DFT results

At the HSE06 level, an Al vacancy close to the Si3N4/Al0.25Ga0.75N interface for the two polar orientations of Al0.25Ga0.75N (IF 1, metal-face (0001) Al0.25Ga0.75N against Si3N4, depth 5.8 Å in Al0.25Ga0.75N, NN: 4 N) (remark: one site in one model; a broken-symmetry spin state) shows a net magnetic moment (spin only) in charge state +1 of 2 Bohr magnetons, a closest N–N distance across the vacancy at charge +1 of 3.50 Å and a max. Hirshfeld spin per atom (N, q = +1) of 0.75 Bohr magnetons.
At the HSE06-D3(BJ)//r2SCAN+rVV10 level, the etch step (*O)SiF3 + HF(g) + H2O(g) → *OH + H2O(g) + SiF4(g) (HF breaking the last Si-O back bond, with H2O as the proton's relay; once the site has reacted with 2 HF) on α-cristobalite SiO2(101) with 4.9 NH2 per nm² (1.63 nm² cell) (remark: r2SCAN+rVV10 missed its lab check on barriers; a better way to the gas may need less; a higher saddle may lie on the way; a lower path may exist; a proton is already shared or passed in the adsorbed state; the saddle covers only a later part of the step; the surface is metastable, as it has a lower form) shows an overall Ea (max. rise from any state to a later one, incl. desorption) of 1.39 eV.
According to LAK on r2SCAN geometries, an O atom (bonded to 4 In; 3.28 Å from the defect) at an O vacancy (charge 0; the missing O was bonded to 1 In and 3 Zn; nearest metals In at 1.8 Å, Zn at 1.9 Å, Zn at 2.1 Å, Zn at 2.7 Å and Zn at 3.7 Å) in amorphous In-Ga-Zn oxide (In:Ga:Zn = 5:1:6) (remark: such values missed their lab check; a learned potential made the glass) has a ¹⁷O C_Q of 2.69 MHz.
According to HSE06 on r2SCAN geometries, an O atom (bonded to 3 Ga at 1.81 to 2.00 Å) in amorphous Ga-Zn mixed oxide with a molar Ga-to-Zn ratio of 5:1 (non-defective cell, melt-quench realization 8) (remark: such values missed their lab check; a learned potential made the glass) has a ¹⁷O C_Q of 5.24 MHz.
According to PBEsol on r2SCAN geometries, Ru interstitial migration in TaN (tantalum(III) nitride) (P-62m) (remark: not checked against measurements) has a diffusion barrier along [001] of 2.07 eV and a migration barrier in all three dimensions of 2.68 eV.
At the r2SCAN-D4//ωB97X-D3(BJ) level, the product complex of the gas-phase ligand exchange InF3 + SiCl4 → InClF2 + SiCl3F (singlet) (remark: not checked against measurements) shows a H(298 K) − ΣH(free reactants, 298 K) of -151.4 kJ/mol.
According to transition-state theory with Eckart tunneling on ωB97M-V//ωB97X-D3(BJ), the gas-phase reaction (MeCp)Rh(1,3-chd) + PH3 → Rh(PH2)(1,3-chd) + MeCpH (MeCpH: 1-methylcyclopentadiene, chd: 1,3-cyclohexadiene) (remark: this method missed its lab check on rates) has a log10 of the fraction of collisions leading to reaction at 100 °C (high-pressure limit) of -23.5, a log10 of the fraction of collisions leading to reaction at 200 °C (high-pressure limit) of -19.4, a log10 of the fraction of collisions leading to reaction at 300 °C (high-pressure limit) of -16.8 and a log10 of the fraction of collisions leading to reaction at 400 °C (high-pressure limit) of -14.9.
According to HISS, a W substitutional on Hf in HfO2 (hafnium(IV) oxide) (Pca21) (N↑ − N↓ equivalent to 2 μB at q = -2 and 1 μB at q = -3) (remark: one charge is never the lowest (negative U); such values missed their lab check) has a ΔE_rel at q = -2, initial geometry q = -3 of 1.41 eV, a Huang–Rhys factor on the q = -2 potential energy surface, starting from the q = -3 structure of 64, an effective phonon energy ħΩ in charge state -2, along the -2/-3 configuration coordinate of 19 meV, a ΔE_rel at q = -3, initial geometry q = -2 of 1.47 eV, a Huang–Rhys factor on the q = -3 potential energy surface, starting from the q = -2 structure of 71 and an effective phonon energy ħΩ in charge state -3, along the -2/-3 configuration coordinate of 17 meV.